Simulation summary

r2SCAN predicts that interstitial Ni at the 30° Shockley partial in Si (Fd-3m) (Burgers vector 1/6⟨112⟩, line along ⟨110⟩, glide plane (111), core structure: glide set, with its core atoms paired along the line, one defect per 15.4 Å of line) (remark: this method missed its lab check) has a segregation energy to the dislocation for charge state 0, sign chosen so that positive means attraction of 0.64 eV.